{"formula": "monoclinic PtCdAg3", "sg": "Cm, #8", "xc": "RPA@r2SCAN", "energy of mixing from PtAg4 and PtCd4 in the I4/m structure [meV/atom]": -58.23}